Si(110), with one H on each top Si atom, reaction Si-H* + PCl3 → Si-Cl* + PHCl2, 1.25 nm² cell / ωB97M-V//r2SCAN+rVV10 (remark: r2SCAN+rVV10 missed its lab check on barriers) / energy barrier with respect to the adsorbed state 2.20 eV / transition-state energy referenced to the reactants at infinite separation 1.84 eV
methylated amorphous SiO2 (a model of SiOCH), with 2.8 Si-CH3 and 1.4 OH per nm², carrying the product of O-H* + Ru(EtCp)2 → O-Ru(EtCp)* + EtCpH, reaction Ru(EtCp)* + H2 → RuH* + EtCpH, 1.45 nm² cell / ωB97M-V//r2SCAN+rVV10 (remark: not checked against measurements; a lower path may exist; a spin crossing wasn't calculated; one patch of a glass that a learned potential made; the precursor's own reaction is doubtful; the slab may have a lower form) / energy barrier with respect to the adsorbed state 2.09 eV / transition-state energy referenced to the reactants at infinite separation 1.60 eV
a-Si3N4 surface bearing 4.3 NH2 groups and 4.3 NH groups per nm², reaction NH2* + HCOOH → O2CH* + NH3, 1.16 nm² surface unit cell / ωB97M-V//r2SCAN+rVV10 (remark: r2SCAN+rVV10 missed its lab check on barriers; its edge-sharing tetrahedra may be unusually reactive; one patch of a glass that a learned potential made; the slab has a lower form) / energy barrier with respect to the adsorbed state 0.86 eV / transition-state energy referenced to the reactants at infinite separation -0.05 eV
clean Ru(0001), reaction Mo(NMe2)4 → C8H23MoN4* + H* (by C-H scission; Mo(NMe2)4 = tetrakis(dimethylamido)molybdenum), 1.01 nm² surface unit cell / r2SCAN+rVV10 (remark: this method missed its lab check on barriers; crowded by its periodic images) / energy barrier with respect to the adsorbed state 0.33 eV / transition-state energy referenced to the reactants at infinite separation -4.08 eV
clean Rh(111), reaction Cu(acac)2 → Cu(acac)* + acac* (dissociative adsorption), surface cell area 0.99 nm² / rev-vdW-DF2//r2SCAN+rVV10 (remark: r2SCAN+rVV10 missed its lab check on barriers; a higher saddle may lie on the way; crowded by its periodic images; its electronic state is in doubt; r2SCAN+rVV10's magnetism here may be an artefact; the saddle covers only a later part of the step) / Ea from the start of the path 0.48 eV / apparent barrier referenced to separated reactants -2.32 eV / reverse activation barrier Ea(rev) 0.64 eV / overall activation energy, largest rise from any state to a later one 0.48 eV
clean Cu(111), reaction C4H10N* → C4H9* + HN* at a full inhibitor layer of butylamine (bound by BuNH2 → C4H10N* + ½ H2; 6.1 per nm²), 1.48 nm² surface unit cell / RPBE//r2SCAN+rVV10 (remark: r2SCAN+rVV10 missed its lab check on layers' densities and losses) / energy barrier to reaction 2.24 eV
amorphous Al2O3 with 7.2 OH per nm², carrying the product of O-H* + Mo(NtBu)2(NMe2)2 → O-Mo(NtBu)2(NMe2)* + HNMe2, reaction Mo(NtBu)2(NMe2)* + H2 → MoH(NtBu)(NHtBu)(NMe2)*, 2.22 nm² cell / optB88-vdW//r2SCAN+rVV10 (remark: not checked against measurements; one patch of a glass that a learned potential made; the precursor's own reaction is doubtful; the slab has a lower form) / energy barrier with respect to the adsorbed state 1.72 eV / transition-state energy referenced to the reactants at infinite separation 1.62 eV / energy of the adsorbed products relative to the separated reactants 0.01 eV
fluorinated monoclinic HfO2(-111), with 18.3 F per nm², ligand transfer F* + HCl → Cl* + HF, which hands Cl to a top Hf atom (originally bonded to 5 F and 3 O), 1.31 nm² cell / ωB97M-V//r2SCAN+rVV10 (remark: r2SCAN+rVV10 missed its lab check on barriers; no saddle was found; the ligand ends on another atom; the starting site has a lower form; the surface is metastable, as it has a lower form) / reaction barrier with respect to the adsorbed reactant 0.77 eV
AlN(0001) with every outermost Al atom capped, 75% by NH2 and 25% by NH3, reaction N-H* + RuO4 → N-RuO3(OH)*, 1.00 nm² surface unit cell / HSE06-D3(BJ)//r2SCAN+rVV10 (remark: r2SCAN+rVV10 missed its lab check on barriers; the polar slab has an unscreened field) / energy barrier with respect to the adsorbed state 2.26 eV / transition-state energy referenced to the reactants at infinite separation 1.84 eV
H-terminated Si0.75Ge0.25(001)-(2×1), pseudomorphically strained to Si (−1.0%), reaction SiCl2(g) + H* → SiHCl2* (insertion in a surface bond) at a surface Si atom, surface cell area 2.36 nm² / HSE06-D3(BJ)//r2SCAN+rVV10 (remark: not checked against measurements; one random arrangement of the alloy) / activation energy with respect to the adsorbed reactant 0.76 eV / apparent barrier referenced to separated reactants -0.18 eV / reverse activation barrier Ea(rev) 1.99 eV / overall activation energy, largest rise from any state to a later one 0.76 eV
clean Mo(110), reaction Mo(PhEt)2 → C16H19Mo* + H* (by C-H scission; Mo(PhEt)2 = bis(ethylbenzene)molybdenum) at a full inhibitor layer of pyridine (bound by pyridine → C5H4N* + ½ H2; 4.6 per nm²), less one molecule per cell,, 1.54 nm² surface unit cell / r2SCAN+rVV10 (remark: not checked against measurements; a spectator ligand has slipped on or left its metal) / energy barrier with respect to the adsorbed state 1.90 eV
H/4H-SiC(0001) at a coverage of one H on every surface Si site, etch step (*C)3SiH + HCl(g) → (*C)3SiCl + H2(g) (HCl replacing H), 0.98 nm² supercell / r2SCAN+rVV10 (remark: this method missed its lab check on barriers; on the hexagonally stacked one of this polytype's two terraces) / reaction barrier measured from the adsorbed initial state 1.70 eV / ΔE‡ measured from the separated reactants 1.58 eV / backward activation energy Ea,b (adsorbed products as reference) 2.59 eV / ΔE_overall (maximum of later-state minus earlier-state energy, incl. desorption) 1.70 eV